First-principles data

## GaAs (F-43m) with Ge on 6.25% of the Ga sites (1.4×10²¹ cm⁻³), periodic array of neutral dopants, at the undoped r2SCAN lattice, no spin-orbit coupling
LAK on r2SCAN geometries results
remark: the same calculation in HSE06 missed its lab check
calculated doped-minus-undoped band gap difference using the host-like band edges: -0.235 eV

## non-crystalline InGaZnO4, O atom (bonded to 2 In and 1 Ga; 3.13 Å from the defect) at an O vacancy holding two H (charge 0; as two H on metals; the missing O was bonded to 1 In, 1 Ga and 1 Zn; nearest metals Ga at 1.8 Å, Zn at 2.2 Å, In at 2.3 Å, Zn at 2.8 Å and Ga at 3.6 Å)
r²SCAN results
remark: such values missed their lab check; a learned potential made the glass; includes a lasting rearrangement of the glass
¹⁷O quadrupolar coupling constant C_Q: 6.54 MHz
asymmetry parameter η of the electric field gradient tensor: 0.49